DFT results

Sn₄S₅SeTe₂ (Pm), Br_S defect (site 5 of 5), 1 out of 10 | DFT-LDA | density of states within about 0.4 eV of the Fermi energy: 0.283 states/eV per atom
Pt₉Zn₂Sn (P4/mmm) | r²SCAN | lattice constant a: 3.944 Å | cell length c: 11.79 Å
Cu2SnP2 (P-3m1) | HISS | computed E_g: 0.0 eV
HfPt₈ (I4/mmm), (1 0 0) face, thickness t = 12.6 Å | PET-MAD-S 1.6 (machine-learned potential) | surface energy σ: 2.2 J m⁻²
Pt₄GaSi (P4/mmm), Zn_Ga defect, 1 out of 4 | r²SCAN | density of states within about 0.4 eV of the Fermi energy: 0.207 states/eV per atom
TaMo (Pmmm), (0 0 1) face, thickness t = 11.4 Å | r²SCAN | surface energy σ: 2.8 J m⁻²
MgZr₄Rh₅ (P4/mmm), (1 0 1) face, thickness t = 12.7 Å | SOGGA | E_vac − E_F: 3.5 eV
BaSn2O3 (Pca21), As substituting for O (site 2 of 3), 1 in 12 | GGA-PBEsol | computed largest gap near E_F: 0.758 eV | computed HOMO-LUMO gap: 0.000 eV
InGa₅P₃As₃ (P3m1), neutral Liᵢ defect, 36-atom supercell, elemental reference states | SCAN+rVV10 (remark: doubtful: it includes the strain energy of another functional's geometry) | ΔE_f: 0.4 eV
Mg₅RhHg (C2/m) | DFT-LDA | density of states within about 0.4 eV of the Fermi energy: 0.421 states/eV per atom
ε-FeSi-type nickel monosilicide, C_Si defect, 1 out of 16 | r2SCAN+SOC | density of states within about 0.4 eV of the Fermi energy: 0.292 states/eV per atom
Pb₄Sn₄S₂Te₃Se₃ (P2/m) | r²SCAN | theoretical density: 6.964 g/cm3 | mean NN distance: 3.039 Å | lattice constant a: 7.571 Å | unit cell dimension b: 4.376 Å | cell length c: 14.52 Å | interaxial angle β in the conventional cell: 99.86 degrees
CoGe (Pnma), (001) surface, 12.1 Å film | PET-OMat-S (machine-learned potential) | surface energy σ: 1.6 J m⁻²
V₂Sn (I4/mmm), (1 0 1) face, thickness t = 12.1 Å | HSE (remark: doubtful: it includes the strain energy of another functional's geometry) | surface energy σ: 2.0 J m⁻²
W₂FeB₂ (P4/mbm) | HSE | density of states within about 0.4 eV of the Fermi energy: 0.322 states/eV per atom | DOS spin polarization near E_F: 16.18 % | largest local spin magnetic moment μ_spin: 2.620 μ_B
VRh (P4/mmm), (101) surface, 4.3 Å film | rev-vdW-DF2 (remark: doubtful: it includes the strain energy of another functional's geometry) | surface energy σ: 2.5 J m⁻²